Computed values

crystal  symmetry  system  functional  formation energy E_f [eV]
tetragonal Mn2FeZnN  P4/mmm  neutral N vacancy (V_{N}), N-rich chemical potentials  r²SCAN  1.7
tetragonal Pd3Cu3Ga2  P-4m2  neutral Ga vacancy (V_{Ga}), Ga-rich chemical potentials  r²SCAN  1.9